DFT results

1. tetragonal ordered AlAs0.8Sb0.2 in I-4: GFN1-xTB (tight binding) V/N 22.3 Å^3/atom
2. monoclinic AsNO in Cc: DFT-r2SCAN calculated lowest direct bandgap 3.755 eV
3. orthorhombic magnesium nickel oxide Mg2NiO4 in Cmmm, same cell size and shape as Mg2PdO4: DFT (LDA) (remark: doubtful) average electron effective mass 1.22 m0
4. YLaAl4 in F-43m: DFT-r2SCAN volumetric mass density 4.360 g/cm^3, average nearest-neighbor distance ⟨d_NN⟩ 2.990 Å, unit cell dimension a 7.998 Å, average La-site bond length (16 nearest neighbors) 3.353 Å
5. Ti6Al2O in Fm-3m: SevenNet-0 (machine-learned potential) (remark: without LO-TO splitting) ω_max(Γ) 390 1/cm
6. tetragonal F2H4LuSc in I4/mmm: DFT-PBEsol calculated energy gap 2.18 eV
7. trigonal sodium actinium iron hydride NaAcFeH6 in P3m1: DFT-PBEsol elastic constant C33 86.89 GPa, elastic constant C44 19.77 GPa, Poisson's ratio (Hill) 0.281, longitudinal acoustic velocity (polycrystalline average) 4.171 km s⁻¹, v_t (polycrystal) 2.301 km s⁻¹, Debye temperature from elastic constants 352.9 K
8. triclinic C5H4N2O3S2 in P-1, at p = 1 GPa: rVV10 (remark: without LO-TO splitting) ω_max(Γ) 3412 1/cm
9. orthorhombic CO2 in Pnma: PBEsol+D3(BJ) average electron effective mass 0.78 m0
10. trigonal CrKO8S2 in P-3: DFT-HSE06 (remark: doubtful) average electron effective mass 6.64 m0
11. orthorhombic BeMn4Se3Te2 in Imm2: DFT-HSE06 (remark: not the ground state) magnetization M 2.00 μB per atom
12. monoclinic lead selenide Pb3Se4 in C2/m: TM (remark: doubtful: it includes the strain energy of another functional's geometry) E_form -0.32 eV per atom